{"compound": "cobalt(II) selenide", "system": "atomically thin sheet, bilayer, 180° twist, Se on top of Co", "method": "DFT-HSE06", "D(E) averaged from about 0.2 eV below to about 0.2 eV above EF [states/eV per atom]": 0.514}
{"compound": "lutetium oxybromide", "system": "atomically thin sheet", "method": "r²SCAN+D4", "E_vac − E_VBM [eV]": 7.44}
{"compound": "CuPd2Hf", "space_group": "#123", "method": "DFT (LDA)", "D(E) averaged from about 0.4 eV below to about 0.4 eV above EF [states/eV per atom]": 0.877}
{"compound": "PdIr2CoSi4", "space_group": "#6", "method": "DFT-r2SCAN", "calculated density [g/cm^3]": 10.01, "mean nearest-neighbor separation [angstrom]": 2.346, "a [angstrom]": 5.408, "b [angstrom]": 3.321, "unit cell dimension c [angstrom]": 6.116, "β (conventional cell) [degrees]": 90.55}
{"compound": "Cd3Hg3S4Se2", "space_group": "P1", "system": "1 + 1 superlattice", "method": "r²SCAN+rVV10", "atomic volume [Å³ per atom]": 26.5}
{"compound": "AGSe", "space_group": "#115", "method": "DFT (LDA)", "E_form [eV atom⁻¹]": -0.36, "measured": "AgGaSe2 (I-42d): formation enthalpy = -239.4 kJ/mol (298 K, EMF)"}
{"compound": "RhNiTa2", "space_group": "#25", "system": "SL with (m, n) = (3, 3)", "method": "r²SCAN+rVV10", "D(E) averaged from about 0.4 eV below to about 0.4 eV above EF [states/eV per atom]": 0.888}
{"compound": "Zn2NiCuGe", "space_group": "#10", "system": "SL with (m, n) = (1, 1)", "method": "MACE-MPA-0 (machine-learned potential)", "VRH shear modulus G [GPa]": 42.17, "Young's modulus (Voigt–Reuss–Hill average) [GPa]": 111.4, "polycrystalline Poisson's ratio ν (Hill average)": 0.320, "longitudinal acoustic velocity (polycrystalline average) [km/s]": 4.630, "polycrystalline transverse sound velocity [km/s]": 2.381, "Debye temperature from elastic wave velocities [K]": 325.3}
{"compound": "Ta2GdLaO8", "space_group": "#3", "system": "SL with (m, n) = (1, 1)", "method": "mBEEF", "theoretical bandgap [eV]": 4.17}
{"compound": "Al2MgSe2S2", "space_group": "#81", "system": "SL with (m, n) = (2, 2)", "method": "PET-OMAD-S (machine-learned potential)", "atomic volume [Å³ per atom]": 23.2}
{"compound": "BaCaMg4Sb4", "space_group": "Cmmm", "system": "1 + 1 superlattice", "method": "r²SCAN+D3(BJ)", "remark": "doubtful", "reciprocal of the direction-averaged inverse hole effective mass [m₀]": 0.333}
{"compound": "Ga2ZnCoSc4", "space_group": "#166", "method": "BEEF-vdW", "D(E) averaged from about 0.4 eV below to about 0.4 eV above EF [states/eV per atom]": 0.548, "spin polarization ratio near the Fermi energy [%]": 5.81, "highest spin magnetic moment among all atomic sites [μ_B]": 1.103}